tetragonal TiCaO$_3$ perovskite, under uniaxial strain of +1.5% in the [110] direction, other dimensions fixed by GGA-PBEsol => energy difference ΔE with respect to the unstrained lattice 2.464 meV per atom, uniaxial stress (tension positive) 4.660 GPa
Sn$_3$TiO$_8$ [Immm, orthorhombic], +2% equibiaxial strain in (001) by HSE => calculated energy gap 3.4 eV
BiIn$_2$Ni$_3$ [P6/mmm, hexagonal], +2.25% equibiaxial strain in (0001) by OFR2 => atomic volume 18 Å^3/atom
LaZn2 [Imma], -0.75% biaxial strain in the (010) plane by GGA-PBEsol => maximum first-shell bond length around zinc 2.753 Å, ε$_{zz}$ (z normal to the (010) plane) 0.670 %
Mo$_6$ZrP$_4$ [P$\bar{6}$m2, hexagonal] by r²SCAN => calculated density 8.050 g/cm3, mean distance to the closest neighbouring atom 2.495 Å, unit cell dimension a 7.588 Å, c-axis length 3.271 Å, average Mo-site bond length (first coordination sphere) 2.773 Å
ZrPt4Au4 [I4/mmm], +1.5% shear strain between [100] and [001] by PET-OMat-S (machine-learned potential) => energy difference ΔE with respect to the unstrained lattice 0.686 meV per atom, shear stress τ 0.872 GPa
C$_4$S$_6$ [P2$_1$/c, monoclinic], under 1.5 GPa pressure by r2SCAN+D3(BJ) => calculated energy gap 1.5 eV
Ir$_3$Se$_4$ [R$\bar{3}$m, rhombohedral] by vdW-DF-cx (remark: doubtful: it includes the strain energy of another functional's geometry) => ΔE$_f$ 0.1 eV per atom
YRuIr [Imma], -3.6% biaxial strain in the (001) plane by PET-MAD-S 1.6 (machine-learned potential) => energy difference ΔE with respect to the unstrained lattice 32.47 meV per atom, average in-plane stress (σ$_{xx}$ + σ$_{yy}$)/2 (tensile > 0) -8.928 GPa
CaB$_2$Se$_4$ [Cccm, orthorhombic] by HSE (remark: doubtful: it includes the strain energy of another functional's geometry) => ΔE$_f$ -0.8 eV per atom
Au$_7$Co [Fm$\bar{3}$m, cubic] by EAM (force field) (remark: not the ground state) => polycrystalline P-wave velocity 3.474 km/s, polycrystalline transverse sound velocity 1.377 km/s, θ$_D$ from the mean sound velocity 183.4 K
matlockite-type GdOCl by GAM => calculated energy gap 2.2 eV
ordered PbS$_{0.25}$Te$_{0.75}$ [P4/mmm, tetragonal], uniaxially strained by -1% along [001] by GGA-PBEsol => energy difference ΔE with respect to the unstrained lattice 1.364 meV per atom, uniaxial stress (tension positive) -1.384 GPa
Sn2Cd2SeTe3 [I4/mmm] by r²SCAN => calculated density 6.648 g/cm3, mean distance to the closest neighbouring atom 3.016 Å, unit cell dimension a 6.112 Å, c-axis length 12.36 Å, average distance from the Cd site to its 6 nearest neighbors 3.069 Å
rhodochrosite (manganese carbonate), -1% uniaxial strain along [0001] by r²SCAN => calculated smallest direct gap 3.412 eV
Mg2RuH6 [Fm-3m], +2% uniaxial strain along [111] by GGA-PBEsol => effective mass of electrons 0.71 m₀
InScY$_2$Sb$_4$ [I$\bar{4}$m2, tetragonal] by PET-MAD-S 1.6 (machine-learned potential) => ΔE$_f$ -0.9 eV per atom
Ga3B5N6As2 [Pmm2], on the lattice of Al3B5N6As2 by MS-B86bl => electronic density of states near the Fermi level (within about 0.4 eV) 0.203 states/eV per atom
V$_2$CuScO$_7$ [C2, monoclinic] by HSE => calculated energy gap 2.2 eV
RhKS$_2$ [R3m, rhombohedral] by r²SCAN => effective mass of electrons 0.45 m₀
Pd$_3$Ni$_3$Ta$_2$Mg$_4$ [P4/mmm, tetragonal] by r²SCAN => electronic density of states near the Fermi level (within about 0.4 eV) 0.513 states/eV per atom
WTe$_3$ [Cmcm, orthorhombic] by r2SCAN+rVV10 => electronic density of states near the Fermi level (within about 0.2 eV) 0.365 states/eV per atom, G$_{VRH}$ 32.48 GPa, E$_{Hill}$ 79.24 GPa, VRH Poisson's ratio 0.220
CaSbO$_3$ [R$\bar{3}$, rhombohedral], under +1.5% shear between [11$\bar{2}$0] and [0001] by vdW-DF2 => energy difference ΔE with respect to the unstrained lattice 0.476 meV per atom, shear stress τ 0.663 GPa
LaTiNO2 [I212121] by GGA-PBEsol => atomic volume 12 Å^3/atom